formula	case	method	remark	Bader charge on the attacked Si atom [e]	Bader effective charge of the departing C atom [e]	Bader charge q of the O from the incoming molecule [e]	Bader charge of the transferred hydrogen [e]
carbon-bridged OSG (SiCOH) with bridging CH2:O = 1:3 (model Si32C16O48H32)	reaction Si-C + CH3OH → Si-OCH3 + H-C of one molecule with one Si-C bond, transition-state structure for one Si–C bond (initially 1.86 Å) chosen for its low-lying TS, where the attacked Si has 3 O and 1 C neighbors and the leaving C has 2 H and 2 Si, at 110°, 110° and 112° to the bond	r²SCAN+rVV10	the glass is a bond-switching model	3.18	-1.32	-1.33	0.54